K6OS2 in P-62m, hexagonal by r2SCAN+rVV10 -> calculated energy band gap 2.47 eV
Ca2NdN2Cl in P-3m1, trigonal by hybrid DFT (HSE06) (remark: 4f levels left out) -> calculated energy band gap 2.14 eV
WO3 in P6cc, hexagonal by hybrid DFT (HSE06) -> calculated energy band gap 3.04 eV; vs measured: WO3 (P21/c): band gap 2.7 eV
Zr4Sb5 in P63/mcm by DFT (r2SCAN) -> calculated energy band gap 0.00 eV
Tl2Pb4La4Ti5O21 in P4/m, tetragonal by hybrid DFT (HSE06) -> calculated energy band gap 2.32 eV
La4C9 in R3c, rhombohedral by hybrid DFT (HSE06) -> calculated energy band gap 1.03 eV
Cs4AuI3 in P4/mmm, tetragonal by hybrid DFT (HSE06) -> calculated energy band gap 3.27 eV
Li2(NH3)2Te in P-3m1 by G0W0 with spin-orbit coupling -> calculated energy band gap 2.71 eV
CaSi2S5 in C2/m, monoclinic by hybrid DFT (HSE06) -> calculated energy band gap 2.68 eV
Mg2In2SeS4 in P-3m1, trigonal by HSE06 with spin-orbit coupling -> calculated energy band gap 1.20 eV
In4Sn3O12 in P-1, triclinic by hybrid DFT (HSE06) -> calculated energy band gap 2.76 eV; vs measured: In4Sn3O12 (R-3): optical gap 3.5 eV (rough estimate from transmission spectrum, degenerate n-type sputtered film, optical transmission)
Na3Al2V3O12 in Ia-3d by DFT-PBEsol -> calculated energy band gap 3.32 eV